ωB97M-V//r2SCAN+rVV10 gives the etch step Cl2(g) → Cl (on 1 Ga and 1 N) + Cl (on 1 Ga) (Cl2 breaking its Cl-Cl bond) on bare GaN(10-10) (0.99 nm² cell) (remark: not checked against measurements) an overall reaction energy of the same dissociative step from non-interacting reactants to the most stable final state found (which may not be bonded as written) of -3.26 eV.

RPBE//r2SCAN+rVV10 gives the etch step CCl4(g) → CCl2 (near the surface, with no covalent bond to it) + Cl (on 1 Ge) + Cl (on 1 Si) (CCl4 breaking its C-Cl bond) on clean Si0.5Ge0.5(100)-p(2×2) with buckled dimers (1.22 nm² supercell) (remark: not checked against measurements; one random arrangement of the alloy) an E_product,min − E_reactants for the same dissociation, product bonding not necessarily as written of -2.27 eV.

r2SCAN+rVV10 predicts that the etch step HCl(g) → Cl (on 1 Ti) + H (on 1 O), with the surface's Ti-F formed (HCl splitting its H-Cl bond, starting over Ti and O) on fluorinated anatase TiO2 (001) with terminal F at 4.7 atoms per nm² (surface unit cell of 1.28 nm²) (remark: not checked against measurements; other bonds change too) has an overall reaction energy of the same dissociative step from non-interacting reactants to the most stable final state found (which may not be bonded as written) of -0.75 eV.